Calculated properties

monoclinic TiSiN2O (No. 8) was studied in PBE, where its average distance from O to its 2 nearest neighbors equals 1.728 Å. monoclinic Ti2Si2N4SO (No. 8) was studied in PBE, where its average distance from O to its 2 nearest neighbors equals 1.662 Å and its average distance from S to its 2 nearest neighbors equals 2.261 Å.